Simulation summary

zirconium niobium carbide (ZrNbC$_{2}$) (space group R-3m), neutral Nb antisite on the Zr site, 28-atom simulation cell, with respect to the elemental phases; r2SCAN meta-GGA; formation energy E$_{f}$ 0.91 eV
ordered WS$_{0.5}$Se$_{1.5}$ (space group P3m1), neutral S antisite on the W site (next to 6 Se), 24-atom simulation cell, with respect to the elemental phases; optB88-vdW; formation energy E$_{f}$ 4.37 eV
cadmium sulfide (CdS) (space group R3m), neutral missing S atom, Cd-rich chemical potentials, 32 atoms per supercell, biaxial ε$_{∥}$ = -0.75% in (111); DFT-LDA (remark: doubtful: it includes the strain energy of another functional's geometry); formation energy E$_{f}$ 1.88 eV
barium strontium bismuth chloride (BaSrBiCl) (space group P4/mmm), neutral missing Bi atom, 32-atom simulation cell, with respect to the elemental phases; DFT (PBEsol); formation energy E$_{f}$ 2.38 eV
C15 Pt$_{2}$Sr, neutral interstitial H, supercell of 24 atoms, under platinum-rich conditions; PW91 (remark: doubtful: it includes the strain energy of another functional's geometry); formation energy E$_{f}$ 0.36 eV
niobium titanium oxide (NbTi$_{3}$O$_{8}$) (space group P2/m), neutral missing O atom (site 3 of 4), 24-atom simulation cell, with respect to the elemental phases; DFT (PBEsol); formation energy E$_{f}$ 5.49 eV
InAlAsSb (space group Pmm2), neutral As vacancy, 32-atom cell, from the pure elements; PET-OMat-S (machine-learned potential); formation energy E$_{f}$ 2.70 eV
AuBe5-type Cu$_{5}$Zr, neutral interstitial B, supercell of 24 atoms, under zirconium-rich conditions; PET-MAD-S 1.6 (machine-learned potential); formation energy E$_{f}$ 1.14 eV
ordered W$_{0.5}$Mo$_{0.5}$S$_{1.25}$Se$_{0.75}$ (space group P3m1), neutral missing W atom (site 1 of 2), 36-atom simulation cell, with respect to the elemental phases; DFT-LDA (remark: doubtful: it includes the strain energy of another functional's geometry); formation energy E$_{f}$ 6.39 eV
Be4TeSe3 (space group P-43m), neutral Se interstitial, 32-atom cell, from the pure elements; DFT (PBEsol); formation energy E$_{f}$ 2.62 eV
cobalt nickel silicide (CoNi$_{3}$Si$_{8}$) (space group Pmmm), neutral Co antisite on the Si site (next to 2 Co, 2 Ni and 6 Si), 24-atom simulation cell, with respect to the elemental phases; DFT (PBE); formation energy E$_{f}$ 0.78 eV
ordered Sn$_{0.25}$Ge$_{0.25}$Si$_{0.5}$O$_{2}$ (space group Cmm2), neutral missing Si atom (site 2 of 2), 24-atom simulation cell, with respect to the elemental phases; r2SCAN meta-GGA; formation energy E$_{f}$ 14.59 eV
ruthenium palladium silicide (RuPdSi$_{4}$) (space group R-3m), neutral missing Ru atom, 24-atom simulation cell, with respect to the elemental phases; DFT (PBEsol); formation energy E$_{f}$ 1.87 eV
ordered Mg$_{0.25}$Zn$_{0.75}$Te (space group P-43m), neutral interstitial H, 32-atom simulation cell, with respect to the elemental phases; MACE-MPA-0 (machine-learned potential); formation energy E$_{f}$ 1.25 eV
S$_{2}$Se$_{4}$Sn$_{3}$ (space group P3m1), neutral missing Se atom (site 4 of 4), 36-atom simulation cell, with respect to the elemental phases; PBE+D3(BJ) (remark: doubtful); formation energy E$_{f}$ 1.31 eV
OS$_{3}$Zn$_{4}$ (space group P-43m), neutral missing Zn atom, 32-atom simulation cell, with respect to the elemental phases; SevenNet-l3i5 (machine-learned potential); formation energy E$_{f}$ 3.50 eV
lithium titanium sulfide (LiTi$_{3}$S$_{6}$) (space group P-3m1), neutral missing S atom (site 3 of 3), 40-atom simulation cell, with respect to the elemental phases; r2SCAN meta-GGA (remark: doubtful: it includes the strain energy of another functional's geometry); formation energy E$_{f}$ 3.69 eV
intermetallic NiCu$_{3}$Al$_{4}$ (space group Pmmm), neutral missing Cu atom (8-fold site), 32-atom simulation cell, with respect to the elemental phases; PET-MAD-S 1.6 (machine-learned potential); formation energy E$_{f}$ 0.12 eV
ordered In$_{0.2}$Ga$_{0.6}$Al$_{0.2}$P (space group R3m), neutral missing Ga atom (site 1 of 3), 40-atom simulation cell, with respect to the elemental phases; r²SCAN+D3(BJ)-ATM (remark: doubtful: it includes the strain energy of another functional's geometry); formation energy E$_{f}$ 4.63 eV
Ge$_{2}$Si$_{3}$Sn (space group P3m1), neutral missing Ge atom (site 1 of 2), 24-atom simulation cell, with respect to the elemental phases; DFT (PBEsol); formation energy E$_{f}$ 2.31 eV
ordered InP$_{0.5}$Sb$_{0.5}$ (space group P3m1), neutral In antisite on the Sb site (site 2 of 2), 32-atom simulation cell, with respect to the elemental phases; rSCAN (remark: doubtful: it includes the strain energy of another functional's geometry); formation energy E$_{f}$ 1.06 eV
GePbSi$_{14}$ (space group P-42m), neutral interstitial Cu, 32-atom simulation cell, with respect to the elemental phases; PET-OMAD-S (machine-learned potential); formation energy E$_{f}$ 1.39 eV
Ge$_{6}$Si$_{5}$Sn (space group P3m1), neutral missing Ge atom (site 5 of 6), 48-atom simulation cell, with respect to the elemental phases; r²SCAN+rVV10 (remark: doubtful: it includes the strain energy of another functional's geometry); formation energy E$_{f}$ 1.02 eV
ordered Zr$_{0.5}$Ti$_{0.5}$S$_{2}$ (space group P-3m1), neutral missing Ti atom, 24-atom simulation cell, with respect to the elemental phases; PBE+D3(BJ); formation energy E$_{f}$ 7.57 eV